Computed values

TaNbN2 in Cmc21
functional: LAK
remark: doubtful: it includes the strain energy of another functional's geometry
ΔH_f: -1.2 eV atom⁻¹

GePb2C2Sn in I-4m2
functional: LDA
lowest zone-center optical phonon frequency (negative if imaginary): 36.59 cm-1

Ga5Ti3 in Pmmm
functional: HSE06
ΔH_f: -0.5 eV atom⁻¹

Al5PdY3 in P-62m
functional: PBEsol
electrical resistivity at 300 K: 25 μΩ-cm